Q: What does HISS give for a •N≡Si2Al dangling bond with the N replaced by O, near the interface of Si3N4 on polar-face Al0.25Ga0.75N (1.1 Å into the amorphous Si3N4 from interface 1, the metal face, (0001), of Al0.25Ga0.75N against Si3N4) (remark: one site in one model; shallow levels aren't counted)?
A: The charge state with the lowest formation energy at every Fermi level in the Al0.25Ga0.75N gap is 0.00 e.